DFT results

According to RPBE, rhombohedral GeTe (R3m) (polar rhombohedral structure, in compression along [0001], other stresses relaxed) has a true compressive stress at 0.8% compression of 0.15 GPa, a true compressive stress at 2% compression of 0.39 GPa, a true compressive stress at 4% compression of 0.89 GPa and a true compressive stress at 6% compression of 1.51 GPa.
At the r²SCAN level, hexagonal ZnO (P63mc) (wurtzite, uniaxial compression along [0001], all other stress components relaxed) shows a true compressive stress at 0.8% compression of 1.21 GPa, a true compressive stress at 2% compression of 2.67 GPa, a true compressive stress at 4% compression of 4.90 GPa, a true compressive stress at 6% compression of 6.60 GPa, a true compressive stress at 8% compression of 7.46 GPa and a true compressive stress at 8.8% compression of 7.43 GPa.